rhombohedral potassium niobate, +0.5% uniaxial strain along [1-100] / TASK (remark: doubtful: the cells may differ in a second way, such as a distortion that only some of them made, so their differences needn't come from the stated change) / calculated E<sub>gap</sub> 3.17 eV
Pd<sub>4</sub>Ga (Cmmm), on the lattice of Pd4Si / HSE06 / calculated E<sub>gap</sub> 0.00 eV
ZrTaNb<sub>2</sub>N<sub>4</sub> (Pmm2) / WC / calculated E<sub>gap</sub> 0.00 eV
TaRh<sub>2</sub>Zn (I4/mmm) / HSE06 / calculated E<sub>gap</sub> 0.00 eV